When Fe2PdPt5 (space group Fmmm) is calculated with DFT-LDA (remark: doubtful: it includes the strain energy of another functional's geometry), the ΔE_mix vs. Pmmm FePd₃ and Pmmm FePt₃ is -24.97 meV atom⁻¹.